Calculated properties

Q: What does hybrid DFT (HSE06) give for an iridium-on-titanium substitution (Ir_Ti) in tetragonal TiSrO3 (I4/mcm) (charge 0, spin 1/2, about C1 symmetry, nucleus: Ti with 6 O at 1.88 to 2.03 Å, 3.91 Å from the atom with the most spin, mean of 2 alike) (remark: hardly checked against measurements for such a metal; some of the distortion may be the host's own)?
A: The A_iso(⁴⁷Ti) is 0.87 MHz and the ⁴⁷Ti anisotropic hyperfine coupling b (A∥ = a + 2b) is 0.09 MHz.

Q: What does DD-PBE0 on HSE06 geometries give for Pd on Ti's site in rutile TiO2 (P42/mnm) (charge -2, spin 1, about D2h symmetry, nucleus: Ti with 6 O at 1.86 to 2.00 Å, 3.57 Å from the atom with the most spin, mean of 4 alike) (remark: hardly checked against measurements for such a metal; much of the isotropic part may be the PAW potential's error; the orbital term is left out, and may be large)?
A: The A_iso(⁴⁷Ti) is 0.99 MHz.

Task: estimate the hybrid DFT (HSE06) result for the titanium–carbon complex (Ti_Si–C_Si) in β-Si3N4 (charge -1, spin 1/2, about Cs symmetry, nucleus: Ti with 5 N at 1.93 to 2.42 Å, part of the defect and with the most spin) (remark: transition-metal guests' couplings missed their lab check; much of the isotropic part may be the PAW potential's error; the orbital term is left out, and may be large).
Answer: A_iso(⁴⁷Ti) 38.3 MHz

Q: What does DD-PBE0 on HSE06 geometries give for the titanium–fluorine complex (Ti_Si–F_C) in 4H-SiC (P63mc) (4H polytype, charge 0, spin 1/2, on the hexagonal site of Si and the quasi-cubic site of C, about Cs symmetry, nucleus: Ti with 3 C at 1.99 to 2.08 Å and 1 F at 2.02 Å, part of the defect and with the most spin) (remark: transition-metal guests' couplings missed their lab check; much of the isotropic part may be the PAW potential's error; the orbital term is left out, and may be large)?
A: The A_iso(⁴⁷Ti) is 11.5 MHz.

Q: What does DD-PBE0 on HSE06 geometries give for the zirconium–titanium complex (Zr_Hf–Ti_Hf) in polar orthorhombic HfO2 (Pca21) (charge -2, spin 1, about C1 symmetry, nucleus: Ti with 7 O at 2.15 to 2.40 Å, part of the defect and with the most spin) (remark: transition-metal guests' couplings missed their lab check; much of the isotropic part may be the PAW potential's error; the electron may be partly the host's own; the orbital term is left out, and may be large)?
A: The A_iso(⁴⁷Ti) is 40.4 MHz.

Task: estimate the PBEsol on HSE06 geometries result for Ti on Zr's site in monoclinic ZrO2 (P21/c) (charge -1, spin 1/2, about C1 symmetry, nucleus: Ti with 7 O at 2.03 to 2.34 Å, part of the defect and with the most spin) (remark: transition-metal guests' couplings missed their lab check; much of the isotropic part may be the PAW potential's error; the orbital term is left out, and may be large).
Answer: A_iso(⁴⁷Ti) 31.4 MHz

Q: What does DD-PBE0 on HSE06 geometries give for the titanium–nitrogen complex (Ti_Hf–N_O) in zircon-type HfSiO4 (charge 0, spin 1/2, about Cs symmetry, nucleus: Ti with 7 O at 2.01 to 2.27 Å and 1 N at 2.06 Å, part of the defect, 2.06 Å from the atom with the most spin) (remark: transition-metal guests' couplings missed their lab check)?
A: The A_iso(⁴⁷Ti) is 4.37 MHz and the ⁴⁷Ti anisotropic hyperfine coupling b (A∥ = a + 2b) is -0.39 MHz.

Task: estimate the PBEsol on HSE06 geometries result for the titanium–scandium complex (Ti_Al–Sc_Al) in AlN (charge -1, spin 1, about Cs symmetry, nucleus: Ti with 4 N at 2.03 to 2.22 Å, part of the defect and with the most spin) (remark: transition-metal guests' couplings missed their lab check; much of the isotropic part may be the PAW potential's error; the orbital term is left out, and may be large).
Answer: A_iso(⁴⁷Ti) 16.1 MHz

Task: estimate the hybrid DFT (HSE06) result for a titanium interstitial defect (Ti_i) in Si (charge 0, spin 1, about C3v symmetry, nucleus: Ti with 10 Si at 2.43 to 2.78 Å, part of the defect and with the most spin) (remark: transition-metal guests' couplings missed their lab check; the ground state is unsure; much of the isotropic part may be the PAW potential's error; the orbital term is left out, and may be large).
Answer: A_iso(⁴⁷Ti) 17.1 MHz

Task: estimate the r2SCAN on HSE06 geometries result for the titanium–carbon complex (Ti_Hf–C_O) in ordered Hf0.5Zr0.5O2 (Pc) (polar orthorhombic phase, Hf and Zr in alternate (001) planes, charge +1, spin 1/2, on the O site with 2 Hf and 1 Zr at a mean 2.11 Å, about C1 symmetry, nucleus: Ti with 6 O at 1.96 to 2.33 Å and 1 C at 2.02 Å, part of the defect, 2.02 Å from the atom with the most spin) (remark: transition-metal guests' couplings missed their lab check; this charge is never the stable one; much of the isotropic part may be the PAW potential's error; the orbital term is left out, and may be large; in a test radical the isotropic part was over 25% off the all-electron value).
Answer: A_iso(⁴⁷Ti) 3.17 MHz